Simulation summary

[DFT (r2SCAN)] Ge₁₁C (P3m1): formation energy per atom = 0.25 eV per atom
[PBEsol+SOC] LaRu₂Sb₂ (I4/mmm) (remark: doubtful: it includes the strain energy of another functional's geometry): formation energy per atom = -0.49 eV per atom
[DFT-LDA] HfZrN (Pmn2₁) (remark: doubtful: it includes the strain energy of another functional's geometry): formation energy per atom = -1.52 eV per atom
[DFT (PBEsol)] Ga₂GeS (R-3m): formation energy per atom = -0.15 eV per atom
[DFT (r2SCAN)] NbW3Ti2C3 (P3m1): formation energy per atom = -0.45 eV per atom
[rVV10] MoOBr₂I₂ (C2/m): formation energy per atom = -1.05 eV per atom
[revTPSS] RuRhPt₄Al₆ (I4/mmm) (remark: doubtful: it includes the strain energy of another functional's geometry): formation energy per atom = -0.94 eV per atom
[N12] TaNb₃B₂C₂ (Cm): formation energy per atom = -0.46 eV per atom
[DFT-LDA] Sc2RuAl (Fm-3m): formation energy per atom = -0.53 eV per atom
[MS0] Nb2GaC MAX phase (P63/mmc) (remark: doubtful: it includes the strain energy of another functional's geometry): formation energy per atom = -0.55 eV per atom
[PET-OMAD-S+D3(BJ) (machine-learned potential)] ordered GaAs₀.₂Sb₀.₈ (Imm2): formation energy per atom = -0.10 eV per atom
[mBEEF] RbAuS₂O₈ (P-1): formation energy per atom = -1.49 eV per atom
[optB88-vdW] Zr₃Mn₃Co₃SiGe₂ (Imm2) (remark: doubtful: it includes the strain energy of another functional's geometry): formation energy per atom = -0.34 eV per atom
[MACE-MPA-0 (machine-learned potential)] TiNbMoAl (P4mm): formation energy per atom = -0.27 eV per atom
[revTPSS] ordered CoGa₀.₅Al₀.₅ (P4/mmm): formation energy per atom = -0.50 eV per atom
[DFT-LDA] BaMgAsBr (P4/nmm) (remark: doubtful: it includes the strain energy of another functional's geometry): formation energy per atom = -1.45 eV per atom
[DFT (PBEsol)] RaSnCl₅F (Cm): formation energy per atom = -1.85 eV per atom
[DFT (r2SCAN)] Zn₆S₅Se (Pmm2): formation energy per atom = -0.97 eV per atom
[AM05] Mo₃B₂ (P4/mbm): formation energy per atom = -0.45 eV per atom
[DFT-LDA] Ca₄Au₂AsP (P2/m) (remark: doubtful: it includes the strain energy of another functional's geometry): formation energy per atom = -0.86 eV per atom
[MS2] SrAgRhH6 (F-43m): formation energy per atom = -0.30 eV per atom
[PBEsol+D3(BJ)] ordered Cs₀.₅Li₂.₅Bi (P3m1): formation energy per atom = -0.50 eV per atom
[DFT-LDA] HgZn3SeTe3 (Pmm2): formation energy per atom = -0.39 eV per atom
[DFT (r2SCAN)] V₃Si₂Ge₄ (C2): formation energy per atom = -0.21 eV per atom